First-principles data

With r²SCAN, we obtain for W on the Sc site at the Σ5 (310)[001] symmetric tilt grain boundary of L1_2 Al3Sc (solute concentration per unit boundary area: 0.95 nm⁻²) (remark: not checked against measurements) a segregation energy at the most favourable site relative to the corresponding bulk Al3Sc site, negative if bound of -0.78 eV.